DFT results

Within PET-MAD, on a structure that it relaxed and DFT didn't, the (1 0 0) surface of TbNi4In (space group F-43m, #216) is found to have an adsorption energy of C by a learned potential, which relaxed the structure of 1.87 eV, an adsorption energy of O by a learned potential, which relaxed the structure of -0.88 eV and an adsorption energy of C less that of O by a learned potential, which relaxed the structure of 2.75 eV.
The (1 0 3) surface of LaCo2As2 (space group I4/mmm, #139) was studied in PET-MAD, on a structure that it relaxed and DFT didn't, where its adsorption energy of C by a learned potential, which relaxed the structure equals 4.12 eV, its adsorption energy of CH3 by a learned potential, which relaxed the structure equals 0.92 eV and its adsorption energy of C less that of CH3 by a learned potential, which relaxed the structure equals 3.19 eV.
Within learned potential, on a structure that it relaxed and DFT didn't, the (1 1 2) surface of Rh2HfSn (space group I4/mmm, #139) is found to have an adsorption energy of C by a learned potential, which relaxed the structure of 3.18 eV, an adsorption energy of O by a learned potential, which relaxed the structure of -0.59 eV and an adsorption energy of C less that of O by a learned potential, which relaxed the structure of 3.76 eV.
Within learned potential, on a structure that it relaxed and DFT didn't, the (10-10) surface of NiAuSn2 (space group P-3m1, #164) is found to have an adsorption energy of C by a learned potential, which relaxed the structure of 3.60 eV, an adsorption energy of CH3 by a learned potential, which relaxed the structure of 0.55 eV and an adsorption energy of C less that of CH3 by a learned potential, which relaxed the structure of 3.05 eV.